DFT results

At the r²SCAN+rVV10 level, the Ruddlesden-Popper form of Ca2TiO4 ((001) film at 0% biaxial strain, space group Pbca) (remark: not checked against measurements) shows a strain energy relative to the stress-free cell of 0.6 meV per formula unit and a mean in-plane stress (positive if tensile) of 0.0 GPa. According to LDA, Ce-doped monoclinic Hf0.5Zr0.5O2 (P21/c) with 9.38% of cation sites substituted (stress-free, one quasi-random Zr15Hf14Ce3O64 cell) has a mean static permittivity (at fixed strain) of 19.8, a lowest principal static permittivity (at fixed strain) of 16.5, a middle principal static permittivity (at fixed strain) of 20.3 and a highest principal static permittivity (at fixed strain) of 22.4. At the r²SCAN ΔSCF on r²SCAN+rVV10 geometries level, a C atom (in C5H7O2; bonded to 3 H and C; C-C 1.48 Å) of reacted acetylacetone (enol) (split into C5H7O2 (on Si) and H (on O)) on dried a-SiO2 with strained, exposed Si atoms and 1.4 free OH groups per nm² (coverage 0.69 per nm²) (remark: not checked against measurements; one small patch, and a learned potential made the glass; the surface is metastable, as it has a lower form; other products may be lower) shows a core-level C 1s binding-energy shift (relative to C bonded to 3 H and C in gaseous Hacac, 1.49 Å from its heavy neighbour) of 0.59 eV, an initial-state part of the C 1s shift (relative to C bonded to 3 H and C in gaseous Hacac, 1.49 Å from its heavy neighbour) of 1.26 eV and a final-state (screening) part of the C 1s shift (relative to C bonded to 3 H and C in gaseous Hacac, 1.49 Å from its heavy neighbour) of -0.67 eV. According to harmonic transition-state theory on RPBE//rev-vdW-DF2, the reaction CH3CH(CH3)CH2C(CH3)CH3* → CH3CH(CH3)CHC(CH3)CH3* + H* on Ru(10-15) has a log10 of the forward rate constant in s⁻¹ (200 °C) of 13.0, a log10 of the forward rate constant in s⁻¹ (300 °C) of 13.1, a log10 of the forward rate constant in s⁻¹ (400 °C) of 13.1 and a log10 of the backward rate constant in s⁻¹ (300 °C, per site at unit coverages) of 5.7. At the ωB97M-V//ωB97X-D3(BJ) level, the reaction SiHClI(g) + e⁻ → SiHCl(g) + I⁻(g) (remark: not checked against measurements) shows a thermochemical threshold energy at 0 K of -1.22 eV. At the r²SCAN with half a core hole level, an O atom (neighbours Ga at 1.97 Å (which has 5 O), Zn at 2.12 Å (5 O), In at 2.19 Å (5 O), In at 2.23 Å (6 O)) in amorphous indium gallium zinc oxide with an atomic ratio of In:Ga:Zn = 4:1:1 (defect-free, quenched sample 4, 1 eV broadening, energy scale calibrated to ZnO's measured peak) (remark: such values missed their lab check; a learned potential made the glass) shows an onset of the O K-edge absorption (where the cross-section reaches 0.25 Mb) of 531.43 eV, a centroid of the O K-edge absorption (over 528 to 548 eV) of 538.68 eV, a peak energy of the O K-edge absorption (1st of 4 peaks) of 532.7 eV, a peak energy of the O K-edge absorption (2nd of 4 peaks) of 535.6 eV, a peak energy of the O K-edge absorption (3rd of 4 peaks) of 538.6 eV and a peak energy of the O K-edge absorption (4th of 4 peaks) of 544.4 eV. According to RPBE on rescaled PBEsol geometries, the close-packed ledge of type A, with a fourfold microfacet, on (111)-oriented surfaces of cubic Al [Fm-3m, cubic] (unreconstructed, one layer high, from the vicinal (335) surface with terraces 9.0 Å wide) (remark: such dipoles came out smaller than the few measured ones) has a step dipole moment per period (positive if it lowers the work function) of -0.071 D. According to PBEsol ΔSCF on r²SCAN+rVV10 geometries, an F atom (in F3Si; bonded to Si; one of 3 alike) of reacted SiF4 (split into F3Si (on N) and F (on Si)) on a-Si3N4 with 4.3 NH2 sites and 4.3 NH sites per nm² of surface (coverage 0.86 per nm²) (remark: not checked against measurements; one small patch, and a learned potential made the glass; the surface is metastable, as it has a lower form; other products may be lower) has a core-level F 1s binding-energy shift (relative to F bonded to Si in gaseous SiF4) of -3.41 eV. At the RPBE level, bcc Mo Σ3 (112)[1-10] symmetric tilt grain boundary containing Ag solute (one solute atom per 0.73 nm²) (remark: only its sign in r2SCAN was checked against measurements) shows a Rice-Wang change in the work of separation per solute atom (negative if embrittling) (solute left where the cleavage finds it) of -1.53 eV. According to harmonic transition-state theory on optB88-vdW//rev-vdW-DF2, the reaction step Ta(NH3)Br3(ad) → Ta(HBr)(NH2)Br2(ad) over ε-TaN(10-11) with nitrogen termination (remark: the same calculation in rev-vdW-DF2 missed its lab check on barriers; only an estimate, as no saddle converged) has a log10 of the forward rate constant in s⁻¹ (200 °C) of -6.4, a log10 of the forward rate constant in s⁻¹ (300 °C) of -3.2, a log10 of the forward rate constant in s⁻¹ (400 °C) of -0.8 and a log10 of the backward rate constant in s⁻¹ (300 °C) of 8.8. According to r2SCAN, a self-trapped hole center in the peroxide configuration (q = +2) in a low-density (4.75 g/cm³) a-InGaZnO4 model (on atoms within a few Å of an O site at the top of the valence band, originally bonded to Zn at 1.92 Å, Zn at 1.94 Å, In at 2.12 Å) (remark: a learned potential made the glass; not checked against measurements, and a related check on crystals missed; a single hole may be bound too weakly; one site in one model; includes a lasting rearrangement of the glass; the holes would rather be in the valence band) has an effective correlation energy U of -0.09 eV. At the optB88-vdW//rev-vdW-DF2 level, the reaction NH3* → NH2* + H* on Rh(111) precovered with 1.9 acac per nm² (1.57 nm² cell, acac: acetylacetonate) (remark: the same calculation in rev-vdW-DF2 missed its lab check on clean surfaces' barriers) shows an activation barrier from the adsorbed reactant of 1.55 eV and a reverse activation barrier from the separately adsorbed products of 1.16 eV. According to ωB97M-V//ωB97X-D3(BJ), the WCl2⁻ + Br dissociation channel of electron attachment to an isolated WCl2Br molecule (remark: not checked against measurements; includes a large, rough spin-orbit shift; a ground state's spin is unsure) has a thermochemical threshold energy at 0 K of 1.60 eV. According to CCSD(T)//ωB97X-D3(BJ), gaseous SnI (name: tin monoiodide) (remark: not checked against measurements) has a vertical ionization energy of 6.98 eV, an adiabatic ionization energy of 6.98 eV and an adiabatic electron affinity of 1.53 eV. According to scalar-relativistic PBE0, the O + As system (two neutral atoms in free space) (lowest electronic state found, relative to the separate atoms) (remark: not checked against measurements) has an interaction energy (0.15 Å apart) of 8896.6 eV, an interaction energy (0.2 Å apart) of 5085.2 eV, an interaction energy (0.25 Å apart) of 3239.0 eV, an interaction energy (0.3 Å apart) of 2180.9 eV, an interaction energy (0.35 Å apart) of 1477.9 eV and an interaction energy (0.4 Å apart) of 1026.7 eV. At the r²SCAN ΔSCF on r²SCAN+rVV10 geometries level, a C atom (bonded to 2 H, C and Ga; C-C 1.52 Å, C-Ga 2.04 Å) of intact adsorbed GaEt3 on clean Si(100)-p(2×2) surface with asymmetric dimers (coverage 0.85 per nm²) (remark: its lab check passed, but had no case like this; at best metastable, as a reacted form is lower) shows a core-level C 1s binding energy (from the vacuum level of the adsorbate-free surface, calibrated to one measured line) of 288.11 eV.